First-principles data

Ge₂LaPt in Cmcm, No. 63
functional: rMS-RPBEl
density of states within about 0.2 eV of the Fermi level: 0.359 states/eV per atom

Ba2CuO2Cl2 in I4/mmm
functional: r2SCAN
density of states within about 0.2 eV of the Fermi level: 0.126 states/eV per atom

Pd3Au in Cmmm
functional: r2SCAN
density of states within about 0.2 eV of the Fermi level: 1.419 states/eV per atom
mean Fermi velocity: 2.760 10⁵ m/s
shear modulus (Hill average): 37.67 GPa
Young's modulus (Hill average): 105.5 GPa
Poisson's ratio (Hill average): 0.401
longitudinal speed of sound in a polycrystal: 4.071 km/s

Al₅RhZr in P4/mmm, No. 123, (100) in-plane biaxial strain of -0.8%
functional: AM05
density of states within about 0.2 eV of the Fermi level: 0.323 states/eV per atom

ZnSc2GeO6 in P4/mmm, on the lattice of ZnIn2GeO6
functional: WC
density of states within about 0.2 eV of the Fermi level: 0.125 states/eV per atom

Pt4NiCd in P4/mmm
functional: r2SCAN
remark: doubtful: the run may have ended in a false, metastable or unconverged electronic or spin state
density of states within about 0.2 eV of the Fermi level: 1.227 states/eV per atom
largest spin moment on one atom: 0.001 μB

CoF₆Ga in R-3, No. 148, -1.5% uniaxial deformation along [0001]
functional: v2-sregTM
remark: doubtful: the run may have ended in a false, metastable or unconverged electronic or spin state
density of states within about 0.2 eV of the Fermi level: 0.638 states/eV per atom

Co₂FeRh in I-4m2, No. 119
functional: HSE06
density of states within about 0.2 eV of the Fermi level: 0.341 states/eV per atom
spin polarisation near the Fermi level: -36.10 %
largest spin moment on one atom: 3.343 μB

BaCdCu₂P₂ in P-3m1, No. 164, with the lattice vectors of BaMgCu₂P₂
functional: OFR2
density of states within about 0.2 eV of the Fermi level: 0.106 states/eV per atom

Co₄Ni₃Pd₃ in P3m1, No. 156, +1% uniaxial deformation along [11-20]
functional: BEEF-vdW
density of states within about 0.2 eV of the Fermi level: 1.157 states/eV per atom
spin polarisation near the Fermi level: -71.41 %
largest spin moment on one atom: 1.851 μB

Al₂CIn in P6₃/mmc, No. 194
functional: r2SCAN
density of states within about 0.2 eV of the Fermi level: 0.117 states/eV per atom
shear modulus (Hill average): 62.41 GPa
Young's modulus (Hill average): 157.2 GPa
elastic constant C11: 266.7 GPa
elastic constant C12: 74.10 GPa
elastic constant C13: 15.65 GPa

Pb6SiGeO2 in P4/mmm, on the lattice of Ca6SiGeO2
functional: r2SCAN
density of states within about 0.2 eV of the Fermi level: 0.146 states/eV per atom

Ga4PBi3 in P-43m, on the lattice of Ga4AsBi3
functional: r2SCAN
density of states within about 0.2 eV of the Fermi level: 0.054 states/eV per atom

MgNi₄Sn₃Y₂ in P-4m2, No. 115
functional: PBEsol
density of states within about 0.2 eV of the Fermi level: 0.678 states/eV per atom

Au₈In in I4/mmm, No. 139, -2.25% uniaxial deformation along [110]
functional: r2SCAN
density of states within about 0.2 eV of the Fermi level: 0.300 states/eV per atom
energy relative to the unstrained cell: 0.736 meV/atom
uniaxial stress, positive in tension: -0.553 GPa

NSiTi₂ in R-3m, No. 166, with the lattice vectors of Ti₂GeN
functional: LDA
density of states within about 0.2 eV of the Fermi level: 0.726 states/eV per atom
mean Fermi velocity: 3.776 10⁵ m/s

AuInSb in I4mm, No. 107
functional: rev-vdW-DF2
density of states within about 0.2 eV of the Fermi level: 0.464 states/eV per atom
mean Fermi velocity: 8.143 10⁵ m/s

N₂SeTi₂ in P-3m1, No. 164
functional: r²SCAN+D3(BJ)
density of states within about 0.2 eV of the Fermi level: 0.120 states/eV per atom

Al2TaC2 in Immm
functional: r²SCAN-L
density of states within about 0.2 eV of the Fermi level: 0.391 states/eV per atom

YTi2Ge4 in Immm, on the lattice of YSc2Ge4
functional: PBEsol
density of states within about 0.2 eV of the Fermi level: 0.638 states/eV per atom

Pt8Al in I4/mmm
functional: v2-sregTM
density of states within about 0.2 eV of the Fermi level: 0.895 states/eV per atom

ordered CdS₀.₆Se₀.₂Te₀.₂ in R3m, No. 160, under 4 GPa
functional: r2SCAN
density of states within about 0.2 eV of the Fermi level: 0.105 states/eV per atom

LaCu2Ga in P63/mmc
functional: PBEsol
remark: doubtful
density of states within about 0.2 eV of the Fermi level: 0.818 states/eV per atom

Al₅CoNbTi₃ in P4mm, No. 99
functional: r²SCAN-L
density of states within about 0.2 eV of the Fermi level: 0.727 states/eV per atom